{"formula": "Mg2BiO4", "sg": "I41/amd, no. 141", "case": "neutral vacancy on the O sublattice (VO), 28-atom supercell, referenced to the pure elements", "xc": "DFT-PBEsol", "defect formation energy [eV]": 1.2}